Formula  Case  Theory  Remark  Minimum O–Mg bond length [angstrom]  d_max(O–Mg) [angstrom]  O–Si bond length to the adsorbate [angstrom]
clean MgO(100) slab  surface O atom (bonded to 4 Mg, and to Si of the adsorbate; 0.7 Å above the adsorbate-free surface's top heavy atom) beside the adsorbed product of the step Si2Cl6 → SiCl3* + SiCl3* (SiCl3 = trichlorosilyl), coverage 0.71 per nm²  r²SCAN+rVV10  the product may have lower forms  2.26  2.42  1.62